Crystal, Space group, Method, Remark, Energy of formation [eV per atom]
GeAsSe, "Pnna, orthorhombic", LDA, -, -0.13
LaCu₂Si, "R-3m, rhombohedral", rSCAN, doubtful: it includes the strain energy of another functional's geometry, -0.41
Ti₂ZnSn, "P4/mmm, tetragonal", PET-MAD-S 1.6 (machine-learned potential), -, -0.34
CsNa₅Bi₂, "P3m1, trigonal", r2SCAN+SOC, doubtful: it includes the strain energy of another functional's geometry, -0.47
Rb₂SnAs₂, "Ibam, orthorhombic", PET-OMat-S (machine-learned potential), -, -0.41
TlCdFBr2, P21/m, vdW-DF-cx, -, -1.48
BaSr3Br4I4, I4mm, PET-OMat-S (machine-learned potential), -, -2.05
wolframite indium niobate, -, HSE06, -, -2.33
Ti₄IrAu, "P4/mmm, tetragonal", r2SCAN-L, -, -0.52
HfWGaC, P-3m1, optB88-vdW, doubtful: it includes the strain energy of another functional's geometry, -0.42
Sn₄SSe₇, "P3m1, trigonal", BEEF-vdW, -, -0.34
ScSb₂Se₃SBr, "Cm, monoclinic", optB88-vdW, doubtful: it includes the strain energy of another functional's geometry, -0.91
TiAu2Cu, P4mm, SevenNet-l3i5 (machine-learned potential), -, -0.22
Hf₂GaGe₃, "R-3m, rhombohedral", optB88-vdW, -, 0.08
Ca₃Mg₂Cu₂P₄, "P-3m1, trigonal", optPBE-vdW, -, -0.98
Ti₂InN, "R3m, rhombohedral", MS-B86bl, -, -1.03